{"compound": "rhombohedral Al3GaIn3Sb7", "space_group": "R3m, no. 160", "method": "PBE+D3", "remark": "doubtful: it includes the strain energy of another functional's geometry", "E_f [eV per atom]": -0.1}
{"compound": "wurtzite ZnSe", "space_group": "P63mc, no. 186", "system": "+1% strain along [0001], no Poisson relaxation", "method": "HSE06@PBE", "calculated direct gap Eg,dir [eV]": 2.347, "experimental value": "unstrained ZnSe (wurtzite, P63mc): band gap = 2.8 eV (300 K, direct)"}
{"compound": "Co4HfZrSi4", "space_group": "Cmmm", "system": "+1.5% uniaxial strain along [010]", "method": "MACE-MPA-0 (machine-learned potential)", "mean atomic volume [Å3/atom]": 14}
{"compound": "Mn2Ni2N", "space_group": "Cmmm", "system": "at 12 GPa", "method": "PW91", "density of electronic states g(E) within roughly 0.2 eV on either side of the Fermi level [states/eV per atom]": 0.749, "spin polarisation in the vicinity of the Fermi level [%]": -26.52, "maximum local spin moment [Bohr magnetons]": 2.448}
{"compound": "trigonal In2Cd3", "space_group": "P-3m1, no. 164", "method": "DFT (PBE)", "ρ_calc [g/cm3]": 7.017, "average nearest-neighbor distance ⟨dNN⟩ [Å]": 3.033, "lattice constant a [Å]": 4.844, "unit-cell parameter c [Å]": 6.602, "d_avg (Cd site to first-shell neighbours) [Å]": 3.204}
{"compound": "Pb2ZrSnO6", "space_group": "Cm", "method": "DFT (PBEsol)", "E_f [eV per atom]": -2.0}
{"compound": "rutile TiO2", "space_group": "P42/mnm, no. 136", "method": "DFT (PBE)", "minimum optical phonon frequency ω_min at the Γ point (imaginary modes negative) [1/cm]": -101.4}
{"compound": "CuPt-ordered Ga2PAs", "space_group": "R3m", "method": "DFT (PBEsol)", "Hill shear modulus [GPa]": 48.10, "Hill-averaged Young's modulus [GPa]": 119.4, "second-order elastic constant C11 [GPa]": 149.4, "second-order elastic constant C12 [GPa]": 45.16, "second-order elastic constant C13 [GPa]": 36.06}
{"compound": "rhombohedral GaInAsSb", "space_group": "R3m, no. 160", "method": "DFT-LDA", "density of electronic states g(E) within roughly 0.2 eV on either side of the Fermi level [states/eV per atom]": 0.111}
{"compound": "half-Heusler CoTiSb", "system": "-2.4% [110] uniaxial strain", "method": "PET-MAD-S 1.6+D3(BJ) (machine-learned potential)", "strain energy [meV atom⁻¹]": 6.165, "σ (uniaxial, tension positive) [GPa]": -5.042}
{"compound": "hexagonal RhRu9", "space_group": "P-6m2, no. 187", "system": "(0001) in-plane biaxial strain of -1%", "method": "r2SCAN meta-GGA", "density of electronic states g(E) within roughly 0.2 eV on either side of the Fermi level [states/eV per atom]": 0.804, "strain energy [meV atom⁻¹]": 5.818, "average in-plane stress (tensile positive) [GPa]": -7.273}
{"compound": "CsRbMnCl4", "space_group": "I4mm", "system": "spins alternating (110) planes", "method": "DFT (PBE)", "magnetization M [Bohr magnetons per atom]": 0.0}
{"compound": "cubic SbK3", "space_group": "Fm-3m, no. 225", "method": "DFT (PBE)", "remark": "without LO-TO splitting", "maximum zone-center phonon frequency (no LO-TO splitting) [1/cm]": 112}
{"compound": "hexagonal MnS", "space_group": "P63/mmc, no. 194", "system": "under 10 GPa", "method": "DFT (PBE)", "magnetization M [Bohr magnetons per atom]": 0.0}
{"compound": "tetragonal Ti2PbCaO6", "space_group": "P4/mmm, no. 123", "system": "under 8 GPa", "method": "PBE0", "calculated direct gap Eg,dir [eV]": 3.412}
{"compound": "trigonal SrMn2SbBi", "space_group": "P3m1, no. 156", "method": "RPBE", "magnetization M [Bohr magnetons per atom]": 0.0}
{"compound": "orthorhombic PdFe3", "space_group": "Cmmm, no. 65", "system": "under 3 GPa", "method": "DFT (PBE)", "ρ_calc [g/cm3]": 8.960, "average nearest-neighbor distance ⟨dNN⟩ [Å]": 2.474, "minimum Pd–neighbor distance d_min [Å]": 2.569}
{"compound": "collapsed tetragonal Fe2CaAs2", "system": "(110) in-plane biaxial strain of -1.6%", "method": "DFT (PBEsol)", "minimum optical phonon frequency ω_min at the Γ point (imaginary modes negative) [1/cm]": 158.9}
{"compound": "trigonal BiSnF", "space_group": "P3m1, no. 156", "method": "PBE+D3(BJ)", "remark": "doubtful", "⟨vF⟩ [10⁵ m/s]": 6.724}
{"compound": "Ga2TeSe", "space_group": "P-6m2", "system": "+2.4% biaxial strain in the (0001) plane, other dimensions held", "method": "PBE+D3(BJ)", "average nearest-neighbor distance ⟨dNN⟩ [Å]": 2.533, "distance from tellurium to the closest atom in its first coordination shell [Å]": 2.666, "longest center-to-vertex distance in the Te coordination polyhedron [Å]": 2.666}
{"compound": "BaSrTi2O6", "space_group": "P4/mmm", "method": "SevenNet-0 (machine-learned potential)", "E_f [eV per atom]": -3.2}
{"compound": "cubic Bi3BePS4", "space_group": "P-43m, no. 215", "method": "DFT (PBE)", "remark": "doubtful", "average electron effective mass [m_0]": 0.14}
{"compound": "rock-salt ScSe", "space_group": "Fm-3m, no. 225", "system": "+2.4% [111] uniaxial strain", "method": "DFT (PBE)", "density of electronic states g(E) within roughly 0.2 eV on either side of the Fermi level [states/eV per atom]": 0.642, "⟨vF⟩ [10⁵ m/s]": 6.148, "strain energy [meV atom⁻¹]": 2.283, "σ (uniaxial, tension positive) [GPa]": 1.473}
{"compound": "WReS2Se2", "space_group": "P-6m2", "method": "rSCAN", "density of electronic states g(E) within roughly 0.2 eV on either side of the Fermi level [states/eV per atom]": 0.370}